Computed values

monoclinic NaSbS2 (C2/c) was studied in r²SCAN, where its electron effective mass m* equals 0.46 m_0. Ti2O3F2·4H2O (C2/m) was studied in r2SCAN+rVV10, where its calculated electronic band gap equals 3.64 eV. KLiSe (#194) was studied in r²SCAN, where its optical permittivity ε_opt equals 3.62. Zr₂ONCl₂ (#160) was studied in r2SCAN+rVV10, harmonic, where its minimum optical phonon frequency at q = 0 (r2SCAN, imaginary given as negative) equals 113 cm⁻¹, its highest Γ-point phonon frequency without LO-TO splitting (r2SCAN) equals 583 cm⁻¹, its lowest cell-doubling phonon frequency (r2SCAN, negative if imaginary) equals -305 cm⁻¹, its frequency of the strongest phonon instability calculated with r2SCAN (imaginary shown as negative, 0 if no mode is unstable) equals -305 cm⁻¹ and its highest r2SCAN phonon frequency equals 593 cm⁻¹. Within vdW-DF-cx, kyawthuite (BiSbO₄) is found to have a calculated density of 8.40 g/cm³ and an E_compound − E_competing phases of -65 meV atom⁻¹. irarsite (IrAsS) (#198) was studied in r²SCAN, where its volume per atom equals 16.4 Å^3/atom. β-Al2TiO5 (Cmcm) was studied in r2SCAN+rVV10, where its ΔEf equals -3.34 eV/atom. When Al2TiO5 (Cmcm) is measured, the formation enthalpy is -2625.5 kJ/mol, or -3.4014 eV/atom (298 K). CsCuF4 (I4/mcm) was studied in r2SCAN+rVV10, where its calculated density equals 4.06 g/cm³, its E_compound − E_competing phases equals 85 meV atom⁻¹ and its cohesive energy of the solid equals 3.57 eV/atom. Within r²SCAN, Li2ThCd (Fm-3m) is found to have a volume per atom of 21.4 Å^3/atom. Within r²SCAN, LuNiSi₂P (#65) is found to have a Fermi velocity of 8.77 10⁵ m/s. Within r²SCAN, Cs₄LuSc₃O₈ (#1) is found to have a volume per atom of 21.5 Å^3/atom. BaPtI₆ (#15) was studied in r2SCAN+rVV10, where its magnetization M equals 0.00 μ_B/atom.